Simulation summary

Calculations on AuO2Y (P63/mmc) (+1% (0001) biaxial strain, out-of-plane dimension fixed) with PBEsol yield an avg. NN distance r_NN of 2.080 Å, a smallest first-neighbour distance of gold of 2.013 Å and a longest Au bond length in the first coordination shell of 2.013 Å.
With r2SCAN, we obtain for Sr2TeSeV4O16 (C2/m) (+1.5% uniaxial strain along [100], other dimensions held) an avg. NN distance r_NN of 1.806 Å, a smallest first-neighbour distance of oxygen of 1.647 Å and a longest O bond length in the first coordination shell of 1.765 Å.
Calculations on 3R graphite (carbon) ([0001] axis strained by +2%, remaining dimensions unchanged) with r2SCAN+rVV10 yield an avg. NN distance r_NN of 1.419 Å, a smallest first-neighbour distance of carbon of 1.419 Å and a longest C bond length in the first coordination shell of 1.419 Å.
With r2SCAN, we obtain for Nb3B4 (Immm) (+2% biaxial strain in the (100) plane, other dimensions held) an avg. NN distance r_NN of 2.098 Å, a smallest first-neighbour distance of boron of 1.845 Å and a longest B bond length in the first coordination shell of 1.852 Å.
Calculations on Ta4B3P (R-3m) (on the lattice of Ta4C3P) with r2SCAN yield an avg. NN distance r_NN of 2.264 Å and a mean distance d_avg of the 6 nearest atoms from the B site of 2.246 Å.
Calculations on ScNi5 (P6/mmm) (+2.25% shear strain between [1-100] and [11-20]) with PBEsol yield an avg. NN distance r_NN of 2.396 Å, a smallest first-neighbour distance of nickel of 2.315 Å and a longest Ni bond length in the first coordination shell of 2.380 Å.
Calculations on Ba2O6TlV (R-3) (at the lattice parameters of Ba2TlNbO6) with PBEsol yield an avg. NN distance r_NN of 2.126 Å and a mean distance d_avg of the 6 nearest atoms from the V site of 1.909 Å.
With r2SCAN, we obtain for MnP-type molybdenum monoarsenide (+6.75% shear deformation between [001] and [010]) an avg. NN distance r_NN of 2.537 Å, a smallest first-neighbour distance of molybdenum of 2.537 Å and a longest Mo bond length in the first coordination shell of 2.688 Å.
With r2SCAN, we obtain for CsVF6 (cesium hexafluorovanadate(V)) (F-43m) an avg. NN distance r_NN of 1.964 Å and a first-shell ⟨d⟩ at the F site of 1.789 Å.
With PBEsol, we obtain for CoMo2Ti (Imm2) (↑↓↑↓ spin order) an avg. NN distance r_NN of 2.584 Å.
Calculations on Rb2Sb2Si (Ibam) (+1% (010) biaxial strain, out-of-plane dimension fixed) with HSE06 yield an avg. NN distance r_NN of 3.058 Å, a smallest first-neighbour distance of silicon of 2.612 Å and a longest Si bond length in the first coordination shell of 2.612 Å.
Calculations on NaTiPO5 (C2/c) (on the lattice of NaZrPO5) with HSE06 yield an avg. NN distance r_NN of 1.746 Å and a mean distance d_avg of the 6 nearest atoms from the Ti site of 2.025 Å.
With PBEsol, we obtain for C2Fe2Y (I4/mmm) (at the lattice parameters of LaFe2C2) an avg. NN distance r_NN of 2.131 Å and a mean distance d_avg of the 22 nearest atoms from the Y site of 3.128 Å.
With PBEsol, we obtain for CdGaGd (P63/mmc) (at the lattice parameters of GdZnGa) an avg. NN distance r_NN of 2.718 Å and a mean distance d_avg of the 3 nearest atoms from the Cd site of 2.528 Å.
Calculations on Hf2Se6Sn (C2/m) (+1.8% shear deformation between [010] and [100]) with r2SCAN+rVV10 yield an avg. NN distance r_NN of 2.653 Å, a smallest first-neighbour distance of hafnium of 2.636 Å and a longest Hf bond length in the first coordination shell of 2.736 Å.
With PBEsol, we obtain for InLa2Si2 (C2/m) (at the lattice parameters of La2CdSi2) an avg. NN distance r_NN of 2.738 Å and a mean distance d_avg of the 3 nearest atoms from the In site of 2.649 Å.
Calculations on FePdPt6 (Pmm2) (at the lattice parameters of FeCo6Pd) with PBEsol yield an avg. NN distance r_NN of 2.439 Å and a mean distance d_avg of the 12 nearest atoms from the Pt site of 2.517 Å.
Calculations on Tl2VI5Br (I4mm) (on the lattice of Cs2VI5Br) with r2SCAN yield an avg. NN distance r_NN of 2.848 Å and a mean distance d_avg of the 12 nearest atoms from the Tl site of 4.118 Å.
With HSE06, we obtain for SrTa2O6 (strontium metatantalate) (P-31m) (+2.4% (10-10) biaxial strain, out-of-plane dimension fixed) an avg. NN distance r_NN of 2.063 Å, a smallest first-neighbour distance of oxygen of 1.992 Å and a longest O bond length in the first coordination shell of 2.004 Å.
With r2SCAN, we obtain for Cs2TcF6 (P-3m1) (+1.5% shear strain between [1-100] and [0001]) an avg. NN distance r_NN of 2.202 Å, a smallest first-neighbour distance of technetium of 1.946 Å and a longest Tc bond length in the first coordination shell of 1.946 Å.
Calculations on Pb2Cd2SnSe5 (Cm) (on the lattice of Pb2Cd2ZnSe5) with HSE06 yield an avg. NN distance r_NN of 2.683 Å and a mean distance d_avg of the 4 nearest atoms from the Sn site of 2.800 Å.
With HSE06, we obtain for AgPS (Pnma) (+1.5% shear deformation between [010] and [100]) an avg. NN distance r_NN of 2.186 Å, a smallest first-neighbour distance of phosphorus of 2.058 Å and a longest P bond length in the first coordination shell of 2.443 Å.
Calculations on PbGe3C (Imm2) (on the lattice of SnGe3C) with r2SCAN yield an avg. NN distance r_NN of 2.271 Å and a mean distance d_avg of the 8 nearest atoms from the Pb site of 3.082 Å.
Calculations on TiVGe (I4/mmm) (+6.75% shear strain between [100] and [001]) with r2SCAN yield an avg. NN distance r_NN of 2.561 Å, a smallest first-neighbour distance of germanium of 2.554 Å and a longest Ge bond length in the first coordination shell of 2.659 Å.
Calculations on MgCdSn2O4 (Cmmm) (on the lattice of MgCdZn2O4) with r2SCAN yield an avg. NN distance r_NN of 2.078 Å and a mean distance d_avg of the 6 nearest atoms from the Sn site of 2.205 Å.
Calculations on a nanosheet of As4S3Te3 (in-plane strain: -3%, biaxial) with PBEsol yield an avg. NN distance r_NN of 2.521 Å, a geometric thickness (center to center of the outermost atoms) of 7.193 Å, a smallest first-neighbour distance of arsenic of 2.333 Å and a longest As bond length in the first coordination shell of 3.355 Å.
Calculations on SeO2 (P42/mbc) with r2SCAN+D3(BJ) (remark: doubtful: two programs disagree under rev-vdW-DF2) yield an avg. NN distance r_NN of 1.695 Å.
With PBEsol, we obtain for Sr2Pd3ZnGa4 (P-4m2) (on the lattice of Sr2Au3ZnGa4) an avg. NN distance r_NN of 2.744 Å and a first-shell ⟨d⟩ at the Pd site of 2.586 Å.
With PBEsol, we obtain for KLuTe2 (R-3m) (at the lattice parameters of KGdTe2) an avg. NN distance r_NN of 3.171 Å and a mean distance d_avg of the 6 nearest atoms from the Lu site of 3.053 Å.
Calculations on C5CrHfTi3 (R3m) (-2.25% (0001) biaxial strain, out-of-plane dimension fixed) with r2SCAN yield an avg. NN distance r_NN of 2.121 Å, a smallest first-neighbour distance of titanium of 2.134 Å and a longest Ti bond length in the first coordination shell of 2.143 Å.
Calculations on Ga3La2Pd (Fmmm) (at the lattice parameters of Sr2PdGa3) with r2SCAN yield an avg. NN distance r_NN of 2.782 Å and a mean distance d_avg of the 12 nearest atoms from the La site of 3.415 Å.
Calculations on AlC2Mo3 (P63/mmc) (at the lattice parameters of Mo3GaC2) with r2SCAN yield an avg. NN distance r_NN of 2.222 Å and a mean distance d_avg of the 12 nearest atoms from the Al site of 2.930 Å.